{"compound": "LaY3Al4O12", "space_group": "Im-3m", "method": "HSE06@PBE", "calculated band gap [eV]": 4.83}